Simulation summary

LAK on r²SCAN geometries predicts that cadmium-doped GaAlAs$_2$ (P-4m2) containing 3.4×10²⁰ cm⁻³ of substitutional Cd_Al (3.12% of that sublattice) (neutral dopants arranged periodically in an ordered alloy, fixed undoped r2SCAN cell, without spin-orbit interaction) (remark: not checked against measurements) has a computed band gap of the undoped host of 1.812 eV.

HSE06 on r²SCAN geometries gives Si (Fd-3m) with Mg on 3.12% of the Si sites (1.5×10²¹ cm⁻³) (periodic array of neutral dopants, at the undoped r2SCAN lattice, no spin-orbit coupling) (remark: not checked against measurements) a computed band gap of the undoped host of 1.142 eV.

LAK on r²SCAN geometries gives Sb_Ti-doped cubic SrTiO$_3$ (Pm-3m) at 3.7% Ti-site occupancy (6.2×10^20 cm^-3) (neutral dopants on a regular lattice, r2SCAN cell of the dopant-free crystal, SOC off) (remark: not checked against measurements) a computed band gap of the undoped host of 2.488 eV.

HSE06 on r²SCAN geometries gives α-Ga2O3 (R-3c) with W on 6.25% of the Ga sites (2.6×10²¹ cm⁻³) (periodic array of neutral dopants, at the undoped r2SCAN lattice, no spin-orbit coupling) (remark: not checked against measurements) a computed band gap of the undoped host of 4.616 eV.

LAK on r²SCAN geometries gives SnO2 (P42/mnm) with As on 2.08% of the Sn sites (5.7×10²⁰ cm⁻³) (periodic array of neutral dopants, at the undoped r2SCAN lattice, no spin-orbit coupling) (remark: not checked against measurements) a computed band gap of the undoped host of 2.185 eV.

LAK on r²SCAN geometries predicts that Hg-doped GaN (P63mc, 6.25% of Ga sites substituted, 2.7×10²¹ cm⁻³) (neutral dopants on a regular lattice, r2SCAN cell of the dopant-free crystal, SOC off) (remark: not checked against measurements) has a computed band gap of the undoped host of 2.704 eV.

r²SCAN predicts that InP (F-43m) with Mn on 3.12% of the In sites (6.1×10²⁰ cm⁻³) (periodic array of neutral dopants, at the undoped r2SCAN+rVV10 lattice, site symmetry -43m, no spin-orbit coupling) (remark: not checked against measurements) has a computed band gap of the undoped host of 1.083 eV.

HSE06 on r²SCAN geometries predicts that 3C-SiC (F-43m) with Pb on 6.25% of the C sites (3.0×10²¹ cm⁻³) (periodic array of neutral dopants, at the undoped r2SCAN lattice, no spin-orbit coupling) (remark: not checked against measurements) has a computed band gap of the undoped host of 2.223 eV.

LAK on r²SCAN geometries gives N-doped ZnSe (F-43m, 6.25% of Se sites substituted, 1.4×10²¹ cm⁻³) (neutral dopants on a regular lattice, r2SCAN cell of the dopant-free crystal, SOC off) (remark: not checked against measurements) a computed band gap of the undoped host of 2.324 eV.

HSE06 on r²SCAN geometries predicts that Ta-doped β-Ga$_2$O$_3$ (C2/m, 4.17% of Ga sites substituted, 1.6×10²¹ cm⁻³) (ordered array of neutral impurities, 6 nearest-neighbor O, pure host's r2SCAN lattice, local symmetry C$_s$, spin-orbit coupling neglected) (remark: not checked against measurements) has a computed band gap of the undoped host of 4.149 eV.

HSE06 on r²SCAN+rVV10 geometries gives 2H-MoTe$_2$ (P63/mmc) doped on the Te site to Sb/(Sb + Te) = 6.25% (1.6×10²¹ cm⁻³) (neutral dopants periodically arranged in the layered bulk, cell fixed to the undoped r2SCAN+rVV10 one, spin-orbit interaction omitted) (remark: not checked against measurements) a computed band gap of the undoped host of 1.181 eV.

HSE06 on r²SCAN geometries gives MgZnO$_2$:Sn (space group Pmc2₁) with Sn substituting 6.25% of Mg, [Sn_Mg] = 1.3×10²¹ cm⁻³ (neutral dopants arranged periodically in an ordered alloy, fixed undoped r2SCAN cell, without spin-orbit interaction) (remark: not checked against measurements) a computed band gap of the undoped host of 3.844 eV and a computed gap between the doped cell's filled and empty bands (at the sampled k-points) of 2.364 eV.

HSE06 on r²SCAN geometries gives F-doped GaN (P63mc, 6.25% of N sites substituted, 2.7×10²¹ cm⁻³) (periodic array of neutral dopants, undoped r2SCAN lattice, site symmetry m, no SOC) (remark: not checked against measurements) a computed band gap of the undoped host of 3.199 eV.

LAK on r²SCAN geometries predicts that Sn-doped InP (F-43m, 6.25% of P sites substituted, 1.2×10²¹ cm⁻³) (periodically arranged neutral impurities, cell dimensions from r2SCAN+rVV10 for the undoped crystal, no spin-orbit interaction) (remark: not checked against measurements) has a computed band gap of the undoped host of 1.598 eV.

HSE06 on r²SCAN geometries predicts that InSb (F-43m) with O on 6.25% of the Sb sites (9.0×10²⁰ cm⁻³) (periodic array of neutral dopants, at the undoped r2SCAN+rVV10 lattice, no spin-orbit coupling) (remark: not checked against measurements) has a computed band gap of the undoped host of 0.320 eV.

r²SCAN predicts that yttrium-doped InAs (F-43m) with a dopant concentration of 2.8×10²⁰ atoms/cm³ (1.56% of the indium replaced) (periodically arranged neutral impurities, cell dimensions from r2SCAN+rVV10 for the undoped crystal, no spin-orbit interaction) (remark: not checked against measurements) has a computed band gap of the undoped host of 0.128 eV and a computed gap between the doped cell's filled and empty bands (at the sampled k-points) of 0.203 eV.